- nickel zinc silicide (Ni₅Zn₄Si) (#123): PET-OMat-S (machine-learned potential) elastic constant C44 95.53 GPa, Poisson's ratio (Hill average) 0.332, longitudinal speed of sound in a polycrystal 5.250 km/s, transverse speed of sound in a polycrystal 2.635 km/s, elastic Debye temperature 385.7 K